In₅Al₂NP₆ (P1), Si(P) (site 3 of 6), 1 out of 12
functional: r2SCAN meta-GGA
substitutional energy: 2.52 eV

Ga₆Ge₅ (R3̄c), Al(Ga), 1 out of 36
functional: r2SCAN meta-GGA
substitutional energy: -0.04 eV

BiGaO₃ (Pmc2₁), Ge(Bi), 1 out of 6
functional: HSE06 hybrid DFT
substitutional energy: 0.57 eV

ZnIn4Ga5 (P1), Li substituting for Ga (site 1 of 5), 1 in 15
functional: DFT-LDA
remark: doubtful: it includes the strain energy of another functional's geometry
substitutional energy: -0.58 eV

Zr₃AlC₂ MAX phase, Sn(Zr) (6-fold site), 1 out of 18
functional: r2SCAN meta-GGA
substitutional energy: 6.00 eV

CaLa₂Ir (R3m), Sr(La) (site 1 of 2), 1 out of 14
functional: vdW-DF3-opt1
remark: doubtful: it includes the strain energy of another functional's geometry
substitutional energy: 0.46 eV

cubic BaFeO₃ (Pm3̄m), In(Fe), 1 out of 8
functional: WC
remark: doubtful: it includes the strain energy of another functional's geometry
substitutional energy: 0.23 eV

Ba2Au2SnAs (P-6m2), Zn substituting for As, 1 in 4
functional: r2SCAN meta-GGA
remark: doubtful
substitutional energy: 1.35 eV

CdHg3Se4 (I-42m), In substituting for Cd, 1 in 4
functional: DFT (PBEsol)
substitutional energy: 0.28 eV

LaTa₄O₁₂ (Im3̄m), Nb(Ta), 1 out of 8
functional: r2SCAN meta-GGA
substitutional energy: 0.82 eV

ScAlO3 perovskite (Pnma), Ti substituting for Sc, 1 in 8
functional: DFT (PBEsol)
substitutional energy: 2.53 eV

Sr₃Ga₂As₄ (C2/m), Zn(Ga), 1 out of 6
functional: DFT (PBEsol)
substitutional energy: 0.19 eV

PtPd₉Sn₂ (P4/mmm), Pb(Sn), 1 out of 8
functional: r2SCAN meta-GGA
substitutional energy: 0.83 eV

CrB-type ZrAl (Cmcm), Na substituting for Zr, 1 in 12
functional: r²SCAN+SOC
remark: doubtful: it includes the strain energy of another functional's geometry
substitutional energy: 2.55 eV

Ca3PdAg2 (P4/mmm), Au substituting for Pd, 1 in 4
functional: vdW-DF-cx
remark: doubtful: it includes the strain energy of another functional's geometry
substitutional energy: -0.20 eV

ZnCN₂ (C2), Ge(N), 1 out of 16
functional: r2SCAN meta-GGA
substitutional energy: 3.99 eV

β-Al₂TiO₅ (Cmcm), Hf(Ti), 1 out of 6
functional: DFT (PBEsol)
remark: doubtful: two programs disagree under PBEsol
substitutional energy: -0.60 eV

Mg₄YCu (Cmmm), Mn(Mg) (site 6 of 6), 1 out of 32
functional: PET-OMat-S (machine-learned potential)
substitutional energy: 0.84 eV

NbOI₃ (C2), vanadium-on-Nb substitution, 1 out of 6
functional: HSE06 hybrid DFT
remark: doubtful: it includes the strain energy of another functional's geometry
substitutional energy: 1.22 eV

NbS (P3̄m1), Sn(Nb), 1 out of 18
functional: r²SCAN+D3(BJ)-ATM+SOC
remark: doubtful: it includes the strain energy of another functional's geometry
substitutional energy: 3.36 eV

BiNbO₄ (P1̄), Pt(Nb) (site 1 of 2), 1 out of 4
functional: optB88-vdW
remark: doubtful: it includes the strain energy of another functional's geometry
substitutional energy: 8.31 eV

CrFe₂Al (P4/mmm), W(Cr), 1 out of 8
functional: r2SCAN meta-GGA
remark: doubtful: the cells may be in different spin or electronic states, so their differences needn't come from the stated change
substitutional energy: -0.85 eV

Sc₂Ni₅Cu₅ (Pmmm), La(Sc) (next to 10 Cu and 8 Ni), 1 out of 4
functional: DFT (PBEsol)
substitutional energy: -0.16 eV

Sn₂Ge₉Si (P3m1), Ga(Sn) (site 1 of 2), 1 out of 8
functional: DFT (PBEsol)
remark: doubtful
substitutional energy: -0.28 eV

SiO₂ (C2/m), As(O) (site 8 of 8), 1 out of 24
functional: SCAN+rVV10
remark: doubtful: it includes the strain energy of another functional's geometry
substitutional energy: 6.56 eV

Cu₂HgSiS₃Te (Cm), Ge(Si), 1 out of 4
functional: HSE06 hybrid DFT
substitutional energy: 0.72 eV

As₂Te₃ (P1̄), Si(As), 1 out of 14
functional: rVV10
substitutional energy: 0.45 eV

tetradymite-type Sb₂SeTe₂, Bi(Se), 1 out of 7
functional: PET-OMat-S (machine-learned potential)
remark: doubtful: it includes the strain energy of another functional's geometry
substitutional energy: 1.57 eV

Al₃P₂Sb (I4̄m2), Hg(Al) (next to 2 P and 2 Sb), 1 out of 15
functional: vdW-DF-cx
remark: doubtful: it includes the strain energy of another functional's geometry
substitutional energy: 1.16 eV

Fe2CoGe (F-43m), Sc substituting for Co, 1 in 8
functional: SevenNet-l3i5 (machine-learned potential)
substitutional energy: -0.01 eV

MgCd₂SSe₂ (Cm), Te(Se) (site 4 of 4), 1 out of 12
functional: DFT (PBEsol)
substitutional energy: 0.70 eV

FrZnAs (P6̄m2), In(Zn), 1 out of 12
functional: PET-MAD-S 1.6 (machine-learned potential)
substitutional energy: 0.21 eV